Calculated properties

Calculations on a defect pair of antisite C on the Si sublattice and a Cl-for-C substitution (C_{Si}–Cl_{C}) in 4H-silicon carbide (P6_3mc) (4H polytype, charge 0, spin 1/2, on the hexagonal site of C and the quasi-cubic site of Si, about Cs symmetry, nucleus: Si with 3 C at 1.83 Å, 1 Cl at 2.51 Å and 2 Si at 2.64 to 2.65 Å, with the most spin) with PBEsol on HSE06 geometries (remark: the isotropic part lacks core polarization) yield a ²⁹Si isotropic hf coupling (Axx + Ayy + Azz)/3 of -112 MHz and an A_dip(²⁹Si) (A∥ = A_iso + 2A_dip) of -39.1 MHz.